* As₄Ba₃Ir₃NiRu₂Sb₂ (space group P1): PBEsol volume 21.7 Å³/atom
* Nb5Co4Ru2Pt (space group Imm2): SevenNet-0 (machine-learned potential) formation energy -0.16 eV/atom
* C₉LaW₈ (space group Cc), middle one of the dopant pairs: HSE06 (remark: doubtful: it includes the strain energy of another functional's geometry) interaction energy of the pair (negative for attraction) -1.201 eV
* BGa₃InP₅(112̄0) surface (space group R3m), thickness t = 5.7 Å: HISS (remark: doubtful: the cells may differ in a second way, such as a distortion that only some of them made, so their differences needn't come from the stated change) calculated smallest direct gap 0.974 eV